Q: What does r²SCAN+rVV10 give for a gain peak (mostly the O-H stretch of hydrogen-bonded OH bonded to Si; the higher in wavenumber of 2 such) in the infrared difference spectrum (after less before, reacting groups only, field normal to the surface, 20 cm-1 line width) of the step O-SiMe3* + SiH(NMe2)3 → O-SiH(NMe2)2* + SiMe3(NMe2) (earlier: SiMe3(NMe2) binds at O-H and loses NMe2 as HNMe2) on Q³ α-cristobalite SiO2(101) surface (4.9 SiOH nm⁻²) (1.6 nm² cell) (remark: such values missed their lab check in r2SCAN+rVV10; the product may have lower forms)?
A: The harmonic wavenumber is 3551 cm^-1.